RPBE//rev-vdW-DF2 gives atomic H adsorbed on Mo(110) precovered with 1.1 PhMe per nm² (in-plane cell area 1.75 nm²) (remark: the same calculation in rev-vdW-DF2 missed its lab check on clean surfaces; the clean surface's cell may differ in width) a coverage-induced change in adsorption energy from the clean surface (positive if weaker) of 0.00 eV.

rev-vdW-DF2 predicts that RuO(cymene) adsorbed on Ru(10-15) precovered with 8.9 O per nm² (1.69 nm² cell, cymene: p-cymene) (remark: this method missed its lab check on clean surfaces; the layer rearranges into a higher form than its reference, and a lower one may exist; a bond is so stretched that an adsorbate may be little more than its pieces; the layer has a lower arrangement that the search missed; the search may have missed a lower arrangement of the layer; it binds differently on the clean surface) has a coverage-induced change in adsorption energy from the clean surface (positive if weaker) of 1.50 eV.